Simulation summary

Compound & System & Method & Remark & Shortest O–H bond length [Å] & max. O-H bond distance [Å] & d(O–Hf) [Å] & Length of the hydrogen bond donated to oxygen, measured between H and the acceptor [Å] \\
\hline
hydroxylated m-HfO$_2$(-111) surface with terminal OH, bridging OH and H$_2$O coverages of 2.3, 2.3 and 2.3 nm⁻² & surface O atom (bonded to 2 H and Hf; donating an H bond to O; 0.2 Å below the adsorbate-free surface's top heavy atom) beside intact adsorbed MoO2Cl2, θ = 0.76 nm⁻² & r²SCAN+rVV10 & a bond of the surface opens & 0.96 & 1.01 & 2.24 & 1.59 \\